## orthorhombic Rb2PtS2 (011) on top of cubic BeSe (110), fit 2
r2SCAN+rVV10 results
work of separation: 0.233 J/m²
shortest distance across: 3.38 Å
interface dipole: -0.714 eV

## cubic Rb2Se (111)/trigonal CaMg2N2 (0001) interface
r2SCAN+rVV10 with HSE06 band edges results
valence offset (film less substrate): -0.566 eV
conduction offset (film less substrate): -1.24 eV

## AlAs/Zn0.9375Hg0.0625Se heterojunction, (110) orientation, at the in-plane lattice constant of Zn0.9375Hg0.0625Se
HSE06 + spin-orbit coupling results
hole barrier from the first layer into the second: 0.412 eV
calculated first layer's gap: 1.99 eV
calculated second layer's gap: 2.07 eV

## fcc Cu (100) on top of CsCl-type SmRh (100), fit 3
r2SCAN+rVV10 results
work of separation: 3.91 J/m²
shortest distance across: 2.54 Å
contact potential: 0.441 eV

## bcc Nb (110) contact on M'-GdTaO4 (010)
r2SCAN+rVV10 with HSE06 band edges results
remark: this method failed a lab check: a barrier's change between two metals on one substrate; 4f levels left out
electron barrier: 1.35 eV
hole barrier: 4.26 eV

## rhombohedral Sb2Te3 (0001)/orthorhombic Ta3N5 (001) interface
r2SCAN+rVV10 with HSE06 band edges results
valence offset (film less substrate): 0.284 eV
conduction offset (film less substrate): -1.74 eV

## SnS2 on GeSe
r2SCAN+rVV10 results
remark: unreliable, as it has next to no gap
binding energy: 17.2 meV/Å²
spacing: 3.27 Å
interface dipole: 0.411 eV

## rutile IrO2 (110) on top of orthorhombic Ba2ZnSb2 (010)
r2SCAN+rVV10 results
remark: this method failed a lab check: work of separation
work of separation: 1.82 J/m²